DFT results

Calculations on Si(110) with a full top-site H termination (one H per top Si atom) after adsorbing 4.8 HF per nm² (1.25 nm² supercell) with r2SCAN+rVV10 (remark: a rebuilt layer, which a real surface needn't reach; from a provisional projection) yield a mean ICOHP of the intact back bonds to Si before the modification (lifted surface Si bonded to 3 F of the added atoms) of -5.58 eV and a mean ICOHP of the intact back bonds to Si after the modification (lifted surface Si bonded to 3 F of the added atoms) of -6.20 eV.

With r2SCAN+rVV10, we obtain for (0001)-oriented α-quartz SiO2 taken from a bare surface of siloxane bridges to a loading of 3.5 adsorbed HF per nm² (1.44 nm² supercell) (remark: a rebuilt layer, which a real surface needn't reach; from a provisional projection) a mean ICOHP of the intact back bonds to Si before the modification (lifted surface O bonded to 1 H of the added atoms) of -9.09 eV and a mean ICOHP of the intact back bonds to Si after the modification (lifted surface O bonded to 1 H of the added atoms) of -9.47 eV.